First-principles data

Q: What does r2SCAN give for Mg6LaBa (No. 38)?
A: The 5d-projected local density of states at the Fermi level per eV per barium atom is 2.45, the 5d-projected local density of states at the Fermi level per eV per lanthanum atom is 2.59 and the 4f-projected local density of states at the Fermi level per eV per lanthanum atom is 0.12.

Task: estimate the r2SCAN+U result for Nb4FeMnO12 (No. 4).
Answer: electric field gradient Vzz at Mn 0.92 ×10²¹ V/m², manganese electric field gradient (EFG) asymmetry parameter 0.83, magnitude of CQ(Mn) 7.33 MHz, highest Mn NQR frequency 1.99 MHz, electric field gradient Vzz at Fe 19.4 ×10²¹ V/m² and iron electric field gradient (EFG) asymmetry parameter 0.21

Task: estimate the r2SCAN result for beryllium phosphate (No. 15).
Answer: 3p-projected electron count per P site in the occupied bands 1.1, occupied P 3p band centre relative to the VBM -5.31 eV, 2p-projected electron count per O site in the occupied bands 5.0 and occupied O 2p band centre relative to the VBM -2.96 eV

Q: What does r2SCAN give for Sc2Pt2Ga3Ge (Cm)?
A: The mean imaginary part of the interband dielectric function from 800 to 2500 nm is 27.

Task: estimate the r2SCAN result for NiZrP2 (No. 129).
Answer: magnitude of CQ(Ni) 10.9 MHz and highest Ni NQR frequency 5.45 MHz

Q: What does r2SCAN give for Au8PdCr2 (No. 71)?
A: The calculated Eg^SOC is 0.00 eV.

Q: What does r2SCAN+rVV10 give for Y4CI5 (C2/m)?
A: The absorption cross section per unit volume of a small sphere in water from 400 to 700 nm is 11 μm²/μm³ and the absorption cross section per unit volume of a small sphere in water from 700 to 1350 nm is 7.3 μm²/μm³.

Task: estimate the r2SCAN result for Pd9MnY2 (No. 123).
Answer: maximum spin moment within an atomic sphere 4.22 μB

Q: What does r2SCAN+U give for Pu2ULaO8 (No. 47)?
A: The energy above the convex hull is 29 meV per atom and the ρ_calc is 10.1 g cm⁻³.

Task: estimate the r2SCAN result for Cu2Au7 (P-31m) (remark: metallic, and in good metals electrons carry most of the heat).
Answer: Pugh's ratio B/G 6.24, longitudinal elastic wave velocity (vl) 3.30 km/s, shear-wave speed cs 1.20 km/s, average sound speed v_avg 1.36 km/s, Debye temperature (ΘD) 160 K and glass limit of κ_lat 0.49 W/m-K

Task: estimate the r2SCAN result for Y6Si2AsSe3 (No. 12).
Answer: unscreened plasma energy of the conduction electrons 3.25 eV, smallest principal Drude plasma energy ħω_p 3.08 eV, energy of the lowest plasmon mode 0.83 eV, width of the transparent region above the plasmon frequency 0.00 eV, solar absorptance αs (opaque) 63 % and light transmittance τv of a 10 nm layer 45 %

Task: estimate the r2SCAN result for GaCuSiSe4 (No. 82).
Answer: bulk modulus K 45 GPa

Task: estimate the r2SCAN result for AlLi3Rb2O4 (No. 72).
Answer: Pugh's ratio B/G 1.79, longitudinal elastic wave velocity (vl) 5.13 km/s, shear-wave speed cs 2.90 km/s, average sound speed v_avg 3.22 km/s, Debye temperature (ΘD) 406 K and glass limit of κ_lat 1.1 W/m-K

Q: What does r2SCAN + SOC give for CeK2Br2Cl4 (No. 12)?
A: The valence-band spin splitting Δv is 0.00 meV, the valence-band linear Rashba/Dresselhaus spin-splitting coefficient is 0.00 eV Å, the spin-splitting energy ΔE (CB) is 0.00 meV and the k-linear conduction-band spin-splitting coefficient is 0.00 eV Å.

Q: What does r2SCAN give for Zr2InAl2 (P4/mbm)?
A: The elastic stiffness constant C11 is 177 GPa, the elastic stiffness constant C12 is 67.7 GPa, the elastic stiffness constant C13 is 79.5 GPa, the elastic stiffness constant C33 is 146 GPa, the elastic stiffness constant C44 is 101 GPa and the elastic stiffness constant C66 is 73.2 GPa.

Q: What does r2SCAN give for YPt3Si (I4mm)?
A: The Re(ε) at 633 nm is -2.0 and the ε2 at 633 nm is 20.